crystal  space group  system  method  remark  result
NbSi2 (niobium disilicide)  No. 180  -  PBEsol on rescaled r2SCAN geometries  not checked against measurements  bulk ballistic conductance per area at 300 K (along [0001]) 0.351 ×10¹⁵ S/m²
Mo2N (dimolybdenum nitride)  No. 141  -  RPBE on rescaled r2SCAN geometries  not checked against measurements  bulk ballistic conductance per area at 300 K (along [100]) 0.923 ×10¹⁵ S/m²
Ag (elemental silver)  No. 225  -  PBEsol on rescaled r2SCAN geometries  not checked against measurements  bulk ballistic conductance per area at 300 K (along [1-10]) 0.925 ×10¹⁵ S/m²
PtAl  P213  -  PBEsol + non-self-consistent spin-orbit coupling on rescaled r2SCAN geometries  not checked against measurements  bulk ballistic conductance per area at 300 K (along [010]) 0.198 ×10¹⁵ S/m²
Ta (tantalum metal)  No. 229  -  PBEsol on rescaled r2SCAN geometries  not checked against measurements  bulk ballistic conductance per area at 300 K (along [011]) 1.79 ×10¹⁵ S/m²
RuAl (ruthenium aluminide)  No. 221  -  PBEsol on rescaled r2SCAN geometries  not checked against measurements  bulk ballistic conductance per area at 300 K (along [010]) 1.28 ×10¹⁵ S/m²
Mo3Si (trimolybdenum silicide)  No. 223  -  r2SCAN  not checked against measurements  bulk ballistic conductance per area at 300 K (along [010]) 0.826 ×10¹⁵ S/m²
WSi2 (tungsten disilicide)  No. 139  -  PBEsol on rescaled r2SCAN geometries  not checked against measurements  bulk ballistic conductance per area at 300 K (along [1-1-1]) 0.168 ×10¹⁵ S/m²
Al3Ti (titanium trialuminide)  No. 139  D0₂₂ phase  PBEsol on rescaled r2SCAN geometries  not checked against measurements  bulk ballistic conductance per area at 300 K (along [100]) 0.550 ×10¹⁵ S/m²
TaP  I41md  -  PBEsol on rescaled r2SCAN geometries  not checked against measurements  bulk ballistic conductance per area at 300 K (along [11-1]) 0.0313 ×10¹⁵ S/m²
NbP (niobium phosphide)  No. 109  -  PBEsol + non-self-consistent spin-orbit coupling on rescaled r2SCAN geometries  not checked against measurements  bulk ballistic conductance per area at 300 K (along [010]) 0.0583 ×10¹⁵ S/m²
ZrN (zirconium mononitride)  No. 225  -  RPBE on rescaled r2SCAN geometries  not checked against measurements  bulk ballistic conductance per area at 300 K (along [111]) 1.15 ×10¹⁵ S/m²
Pt (platinum)  No. 225  -  RPBE on rescaled PBEsol geometries  not checked against measurements  bulk ballistic conductance per area at 300 K (along [100]) 2.06 ×10¹⁵ S/m²
IrSi (iridium monosilicide)  No. 62  -  r2SCAN  not checked against measurements  bulk ballistic conductance per area at 300 K (along [010]) 0.681 ×10¹⁵ S/m²
Ir  Fm-3m  -  RPBE on rescaled r2SCAN geometries  not checked against measurements  bulk ballistic conductance per area at 300 K (along [100]) 2.01 ×10¹⁵ S/m²
TiN (titanium mononitride)  No. 225  -  PBEsol on rescaled r2SCAN geometries  not checked against measurements  bulk ballistic conductance per area at 300 K (along [100]) 1.13 ×10¹⁵ S/m²
MoP  P-6m2  -  PBEsol on rescaled r2SCAN geometries  not checked against measurements  bulk ballistic conductance per area at 300 K (along [11-20]) 0.628 ×10¹⁵ S/m²
Au (gold)  No. 225  -  PBEsol on rescaled r2SCAN geometries  not checked against measurements  bulk ballistic conductance per area at 300 K (along [011]) 0.918 ×10¹⁵ S/m²
NiSi2 (nickel disilicide)  No. 225  -  RPBE on rescaled r2SCAN geometries  not checked against measurements  bulk ballistic conductance per area at 300 K (along [10-1]) 0.595 ×10¹⁵ S/m²
RhAl (rhodium aluminide)  No. 221  -  PBEsol + non-self-consistent spin-orbit coupling on rescaled r2SCAN geometries  not checked against measurements  bulk ballistic conductance per area at 300 K (along [1-10]) 0.422 ×10¹⁵ S/m²
Os (osmium)  No. 194  -  r2SCAN  not checked against measurements  bulk ballistic conductance per area at 300 K (along [11-20]) 1.17 ×10¹⁵ S/m²
W (tungsten)  No. 229  -  PBEsol on rescaled r2SCAN geometries  not checked against measurements  bulk ballistic conductance per area at 300 K (along [100]) 0.989 ×10¹⁵ S/m²
RhSi (rhodium silicide)  No. 198  -  r2SCAN  not checked against measurements  bulk ballistic conductance per area at 300 K (along [100]) 0.0956 ×10¹⁵ S/m²
Nb (niobium metal)  No. 229  -  RPBE on rescaled r2SCAN geometries  not checked against measurements  bulk ballistic conductance per area at 300 K (along [10-1]) 1.83 ×10¹⁵ S/m²